Calculated properties

LDA gives ordered Mg$_{0.5}$Zn$_{4.5}$SnO$_6$ (space group P31m, #157) (remark: doubtful: it includes the strain energy of another functional's geometry) an energy of mixing ΔE$_{mix}$ (reference states: MgZn$_3$O$_4$ and SnZn$_3$O$_4$, both in space group P3m1) of 22.68 meV/atom.